Calculated properties

Task: estimate the r2SCAN+SOC result for holes in CdMg3Te4 [P-4m2, no. 115].
Answer: maximum PF/τ at room temperature 6.8 ×10¹⁰ W/(m K² s), maximum PF/τ at 600 K 16 ×10¹⁰ W/(m K² s) and maximum PF/τ at 900 K 29 ×10¹⁰ W/(m K² s)

Q: What does r2SCAN give for GaPtNb [F-43m, no. 216] (T = 300 K)?
A: The 50% thermal conductivity accumulation frequency at 100 nm grain size is 95 1/cm and the 90% thermal conductivity accumulation frequency at 100 nm grain size is 174 1/cm.

Task: estimate the r2SCAN+SOC result for electrons in PtGeSe4 [C2/m] (remark: The undoped crystal's own electrons and holes change the coefficient by 10 μV/K or more up to 10¹⁸ per cm³ at 600 K and up to 10¹⁹ at 900 K, and the second set's often at heavier doping and lower temperature too. Those values, of which some even have their sign reversed, hang on the gap, and on giving electrons and holes the same relaxation time. r2SCAN usually makes a gap too narrow. HSE06 gives these bands a gap of 0.94 eV).
Answer: S (300 K, doping 1e+18 cm⁻³) -620 μV/K, S (300 K, doping 1e+19 cm⁻³) -423 μV/K, S (300 K, doping 1e+20 cm⁻³) -234 μV/K and S (300 K, doping 1e+21 cm⁻³) -94 μV/K

Q: What does r2SCAN+U give for CsCoCl3·2H2O [Pcca, no. 54]?
A: The one-dimensional r.m.s. amplitude of vibration of cesium atoms at 298 K is 0.180 Å, the one-dimensional r.m.s. amplitude of vibration of cobalt atoms at 298 K is 0.129 Å, the one-dimensional r.m.s. amplitude of vibration of oxygen atoms at 298 K is 0.156 Å, the one-dimensional r.m.s. amplitude of vibration of hydrogen atoms at 298 K is 0.203 Å and the one-dimensional r.m.s. amplitude of vibration of chlorine atoms at 298 K is 0.145 Å.

Measurements on Ta (Im-3m) find a thermal conductivity of 54.4 W/(m K) (bcc, 273 to 373 K).
Q: What does r2SCAN give for α-elemental tantalum (T = 300 K) (remark: metallic, and in good metals electrons carry most of the heat; the lattice part leaves out scattering by electrons, so may be too high)?
A: The electron thermal conductivity k_e at room temperature (WF law) is 51 W m-1 K-1, the κ_L is 93 W m-1 K-1, the lattice thermal conductivity κ_l in the absence of isotopic disorder is 93 W m-1 K-1, the polycrystalline lattice thermal conductivity (100 nm grain size) is 45 W m-1 K-1, the lattice thermal diffusivity is 42 mm²/s, the volumetric heat capacity at constant volume is 2.23 MJ/(m³ K) and the heat-capacity-weighted anharmonic phonon linewidth as a percentage of frequency is 0.25.

Q: What does r2SCAN give for CdZnS2 [Pmn21] (remark: without LO-TO splitting)?
A: The highest optical phonon frequency at Γ is 322 1/cm.

Q: What does r2SCAN give for La2B4O9 [P-1, no. 2] (T = 600 K)?
A: The κ_L is 3.1 W m-1 K-1, the lattice thermal conductivity κ_l in the absence of isotopic disorder is 3.1 W m-1 K-1, the polycrystalline lattice thermal conductivity (100 nm grain size) is 2.4 W m-1 K-1, the lattice thermal diffusivity is 0.92 mm²/s, the volumetric heat capacity at constant volume is 3.34 MJ/(m³ K) and the heat-capacity-weighted anharmonic phonon linewidth as a percentage of frequency is 2.7.

Q: What does r2SCAN+SOC give for PtBaO2 [Cmcm, no. 63] (remark: The undoped crystal's own electrons and holes change the coefficient by 10 μV/K or more up to 10¹⁸ per cm³ at 900 K, and the second set's often at heavier doping and lower temperature too. Those values hang on the gap, and on giving electrons and holes the same relaxation time. r2SCAN usually makes a gap too narrow. HSE06 gives these bands a gap of 1.85 eV)?
A: The undoped thermopower S at 600 K with relaxation time inversely proportional to the DOS is -808 μV/K and the undoped thermopower S at 900 K with relaxation time inversely proportional to the DOS is -507 μV/K.

Task: estimate the r2SCAN+rVV10 result for HfMn2Se6 [C2/m, no. 12] (T = 300 K).
Answer: 50% thermal conductivity accumulation frequency at 100 nm grain size 53 1/cm and 90% thermal conductivity accumulation frequency at 100 nm grain size 117 1/cm

Task: estimate the r2SCAN result for Mg3SeS2 [Cc, no. 9].
Answer: rms displacement u_rms of Mg along [100] at T = 298 K 0.114 Å, rms displacement of Mg along the b axis at 298 K 0.114 Å, rms displacement of Mg along c at 298 K 0.117 Å, rms displacement u_rms of Se along [100] at T = 298 K 0.108 Å, rms displacement of Se along the b axis at 298 K 0.108 Å and rms displacement of Se along c at 298 K 0.112 Å

Q: What does r2SCAN give for CdMg2O3 [Cc, no. 9]?
A: The atomic volume is 13.1 Å^3/atom.

Q: What does r2SCAN+SOC give for electrons in K2HfF6 [C2/c] (remark: The electrons are so heavy that they may hop rather than move in bands, which the calculation assumes)?
A: The S (900 K, doping 1e+18 cm⁻³) is -802 μV/K, the S (900 K, doping 1e+19 cm⁻³) is -604 μV/K, the S (900 K, doping 1e+20 cm⁻³) is -405 μV/K and the S (900 K, doping 1e+21 cm⁻³) is -204 μV/K.